First-principles data

Compound; Symmetry; Case; Functional; Remark; Valence band maximum below the vacuum level [eV]
MgPbS2; C2/m; (100) surface, 22.5 Å film; WC; -; 4.40
BiInSb2Te6; -; sheet; hybrid DFT (HSE06); doubtful; 5.35
Cd2P3I; C2/c; (010) surface, film thickness 4.6 Å; optB86b-vdW; -; 4.48
TiSn4S5Se5; Cm; sheet, 2 layers thick; r2SCAN+D3(BJ); doubtful; 6.21
La2Ti2O7; -; (110) film, about 12 Å thick (on the ordered crystal's own axes), with Se for the outermost O; DFT (r2SCAN); -; 6.47
RbFeMo2O8; P-3; (10-10) surface, film thickness 4.9 Å; hybrid DFT (HSE06); not the ground state; 8.78
K2PtSb2; Cmcm; (100) surface, 13.8 Å film; hybrid DFT (HSE06); -; 3.41
Ca2CdAsBi; Cmc21; (110) surface, film thickness 8.6 Å; HISS; -; 3.39
NiC4N2H8O4; C2/m; sheet, 1-layer; PBEsol+U+SOC; -; 5.93
Pb2CdS3; Imm2; (100) surface, film thickness 8.4 Å; DFT (r2SCAN); -; 4.98
Ca2Ge3O8; C2/m; (110) surface, film thickness 10.3 Å; r2SCAN+D3(BJ)-ATM; -; 6.85
IrSiTe; P21/c; (010) surface, film thickness 9.4 Å; DFT-LDA; -; 5.06
PdTl2Br2Cl4; I4/mmm; (100) surface, film thickness 6.9 Å; SG4; -; 6.80
Li2TeF6; P-31m; (10-10) surface, film thickness 13.1 Å; HSEsol; -; 7.34
CuPS; Pnma; (010) surface, film thickness 5.3 Å; DFT (PBEsol); -; 4.98
PbSnSTe; P21/m; (010) surface, 6.5 Å film; DFT-LDA; -; 4.82